Simulation summary

With RPBE, we obtain for Ru at the Σ3 (111)[1-10] symmetric tilt grain boundary (coherent twin) in fcc Cu (1.51 solute atoms per nm²) (remark: the same calculation in r2SCAN missed its lab check; the solute's site lies off the boundary plane) a lowest segregation energy E_seg,min with respect to the most stable solute site in bulk Cu (negative if bound) of 0.03 eV.
Calculations on O at an interstitial site in amorphous InGaZnO4 formed by cooling at 270 K/ps (at a site where it rests at charge 0 as a peroxide ion, with O bonded to In at 2.18 Å, In at 2.21 Å, and O bonded to In at 2.11 Å, Fermi level at the conduction band minimum, against ½O2) with HSE06 hybrid DFT (remark: a learned potential made the glass; not checked against measurements, and a related check on crystals missed; a single hole may be bound too weakly; one site in one model) yield a formation energy in charge state -1 of 0.63 eV.
With rev-vdW-DF2//r²SCAN+rVV10, we obtain for tetrakis(dimethylamido)hafnium adsorbed on a full inhibitor layer of pyrrole (bound by pyrrole + OH* → C4H4N* + H2O; 3.3 per nm²), less one molecule per cell, on amorphous HfO2 with 6.7 OH per nm² (1.19 nm² cell) (remark: not checked against measurements; one patch of a glass that a learned potential made) a non-dissociative adsorption energy (negative if bound) of -0.92 eV.
Calculations on lanthanum–titanium co-doped tetragonal ZrO2 (P42/nmc), on 6.25% and 3.12% of cation sites respectively, with 1.56% of O sites vacant as compensation (unstressed, disorder represented by a single Zr29La2TiO63 quasirandom cell) with r²SCAN+rVV10 (remark: this method missed its lab check) yield an energy relative to the polar orthorhombic Pca2_1 phase of -12.2 meV per formula unit.
With LAK on r²SCAN geometries, we obtain for an O atom (bonded to 2 In and 2 Zn; 3.64 Å from the defect) at interstitial H (charge -1; as H on metal; nearest metals Ga at 1.6 Å, In at 2.2 Å, Ga at 3.0 Å, Zn at 3.0 Å and Ga at 3.3 Å) in amorphous In-Ga-Zn oxide (In:Ga:Zn = 2:3:1) (remark: such values missed their lab check; a learned potential made the glass; usually not the lowest form at this charge; includes a lasting rearrangement of the glass; the sign means little, as η is near 1) a ¹⁷O quadrupole coupling constant (C_Q) of -1.34 MHz.
With ωB97M-V//PBE0-D3(BJ), we obtain for the gas-phase reaction TiBr4 + H2S → TiBr3(SH) + HBr (remark: not checked against measurements; the barrier from the reactants' complex may be much higher) a ΔH‡ (298 K), one step, relative to separated reactants of 93.4 kJ/mol, a one-step Gibbs free energy barrier at 298 K and 1 bar relative to the separated reactants of 132 kJ/mol, a one-step Gibbs free energy barrier at 500 K and 1 bar relative to the separated reactants of 159 kJ/mol and a one-step Gibbs free energy barrier at 700 K and 1 bar relative to the separated reactants of 186 kJ/mol.
Calculations on V adatom on a free-standing h-BN monolayer with a 21.8° 5-7 grain boundary with B-B bonds with HSE06+rVV10 on r²SCAN+rVV10 geometries (remark: the same calculation in r2SCAN+rVV10 missed its lab check) yield a binding strength at the deepest site, measured from the isolated atom (positive if bound) of 1.05 eV, an ETS − E_free atom for penetration through the sheet of 1.51 eV, an energy relative to an adatom on the pristine sheet at its deepest site of -0.50 eV and a saddle-point energy for permeation through the sheet, relative to an adatom on the pristine sheet of 2.06 eV.
With r²SCAN+rVV10//rev-vdW-DF2, we obtain for an adlayer of atomic Cl on Si-terminated TiSi(210) (axes b < c < a) (0.97 nm² cell) (remark: not checked against measurements) an average formation energy per adsorbate at a coverage of 8.2 nm⁻², relative to gas-phase Cl2 of -2.11 eV and an average formation energy per adsorbate at a coverage of 10.3 nm⁻², relative to gas-phase Cl2 of -1.86 eV.
Calculations on the surface reaction Al(CH3)2F_ads → Al(CH3)2_ads + F_ads on single-crystal Mo(110) with rev-vdW-DF2 (remark: this method missed its lab check) yield a transition-state energy referenced to the vapor-phase reactant of -1.20 eV.
With r2SCAN meta-GGA, we obtain for P at the Σ3 (112)[1-10] symmetric tilt grain boundary in fcc Ir (1.38 solute atoms per nm²) (remark: this method missed its lab check) a lowest segregation energy E_seg,min with respect to the most stable solute site in bulk Ir (negative if bound) of -1.37 eV.
Calculations on one HF molecule in amorphous Si46N32C26H28 (SiCN:H, [H] = 21 at.%) with rev-vdW-DF2 on r²SCAN+rVV10 geometries (remark: not checked against measurements; the glass is a bond-switching model; for the intact gas, which may also react with the glass; may be too low, as a cell with no path isn't counted; in some cells the gas reacts beyond the saddle, or one of the path's saddles is unconfirmed, so the barrier may be too low) yield an energy barrier for permeation from the gas phase to the highest saddle point on the most favourable path through the glass, median across 3 simulation cells of 0.50 eV and a migration barrier from the lowest-energy site to the highest saddle point on the most favorable path through the glass, median across 3 simulation cells of 1.23 eV.
With PBE0-D3(BJ)/SMD//B3LYP-D4 with no outer waters, we obtain for Cd(HO2)(H2O)5+ + HO2- = Cd(HO2)2(H2O)4 + H2O (aqueous) (ligand, in any protonation state: peroxide) (remark: the same calculation in ωB97M-V/SMD missed its lab check; the method's mean absolute error on like measurements is 8.8 log units; a structure keeps a stray imaginary mode) a log10 K_assoc at T = 25 °C of 6.9.